When I substituting for Se (next to 3 Hf) in Hf2ZrS4Se2 (P3m1) (1 in 8) is calculated with BEEF-vdW (remark: doubtful), the M$_{tot}$ per cell is 0.245 Bohr magnetons and the largest atomic spin magnetic moment is 0.036 Bohr magnetons. We ran r2SCAN+rVV10 on the point defect $\mathrm{Ni_{Sb}}$ in tellurantimony (diantimony tritelluride) (1 in 14) (remark: doubtful: the moment doesn't fit the electron count, so bands are partly filled on this k-mesh) and found that its M$_{tot}$ per cell is 1.746 Bohr magnetons and its largest atomic spin magnetic moment is 1.188 Bohr magnetons.